{"formula": "ordered Mg0.5Hg0.25Cd0.25S", "sg": "I-42m, tetragonal", "case": "V_{Cd}", "xc": "r²SCAN with HSE06 band edges", "remark": "further charges may be stable", "ε(-/2-) − Ev [eV]": 1.47, "Ec − ε(-/2-) [eV]": 1.12}
{"formula": "Ba4In2Te2Se5", "sg": "P4/mbm", "case": "F on Se's site, site 2a at 0 0 0", "xc": "HSE", "ε(+/-) − Ev [eV]": 2.22, "Ec − ε(+/-) [eV]": 0.45}